First-principles data

1. calcium iron oxide (CaFeO2) [C2/m]: r2SCAN+U magnetic moment per atom 0.00 μ_B/atom
2. dibarium nitride (Ba2N) [R-3m]: r2SCAN meta-GGA magnetic moment per atom 0.00 μ_B/atom